Q: What does DD-RSH-CAM give for a Fe-on-Al substitution in Al7BN8 (Cm) (ordered compound, not a random alloy, Wyckoff site 4b, 4 × N at d_avg = 1.90 Å) (remark: a charge may not be stable; the carriers may be the host's own; this method missed its lab check)?
A: The lowest stable charge is -2 e.

Q: What does HSE06 give for a C-on-Al substitution adjacent to a Mg-on-Al substitution in corundum (Al2O3) (charge +2, spin 1, about C1 symmetry, nucleus: C with 3 O at 1.29 to 1.30 Å, part of the defect, 2.83 Å from the atom with the most spin)?
A: The isotropic ¹³C hyperfine coupling a is -0.07 MHz, the axial ¹³C hyperfine coupling b (A∥ = a + 2b) is 0.56 MHz, the net spin on the atom (in its Voronoi cell) is 0.001 electrons and the net p spin on the atom (in its PAW sphere) is 0.001 electrons.

Q: What does rev-vdW-DF2 give for CH3CH2I* dissociation to C2H5* + I* on Cl/Rh(111) with 6.0 Cl atoms/nm² (in-plane cell area 1.01 nm²)?
A: The C-I distance in the transition state (breaking bond) is 2.64 Å, the magnitude of the transition state's imaginary frequency (rigid slab) is 155 cm-1, the net Bader charge on the adsorbate in the transition state is 0.36 e and the zero-point correction to the forward barrier is -0.06 eV.

Task: estimate the r2SCAN result for a S-on-O substitution adjacent to a Sc-on-Hf substitution in monoclinic HfO2 (P21/c) (charge-state-specific ground-state geometry) (remark: its two charges lie on unlike sites or axes; not checked against measurements).
Answer: transition level above valence band (+3/+1) 0.91 eV, pressure coefficient of the transition level's height above the valence band (+3/+1) 4 meV/GPa and pressure coefficient of the transition level's depth below the conduction band (+3/+1) 2 meV/GPa